DFT results

Sn2Ag3Au4 [No. 12], (100) surface, film 13.1 angstroms in thickness | PBEsol | work function Φ: 4.39 eV
Nb2PdS2Se4 [No. 12], two-dimensional structure, thickness 1 layer | r2SCAN+rVV10 | work function Φ: 5.48 eV
HgP2 [No. 8], (11-20) surface, film 8.3 angstroms in thickness | MS-PBEl (remark: doubtful) | work function Φ: 4.63 eV
NiVSi [No. 62], (010) surface, film 3.5 angstroms in thickness | PBEsol+SOC | work function Φ: 4.64 eV
AuRu2Y3 [No. 123], (110) surface, film 7.2 angstroms in thickness | LDA | work function Φ: 3.45 eV
CuAu5Sn4, (110) film, about 12 Å thick, with Si for the outermost Sn | PBEsol | work function Φ: 4.61 eV
CoSc2Si2 [No. 12], (010) surface, film 7.8 angstroms in thickness | MS-B86bl | work function Φ: 3.95 eV
CoRu2 [No. 164], (0001) surface, film 12.6 angstroms in thickness | PBEsol+SOC | work function Φ: 5.35 eV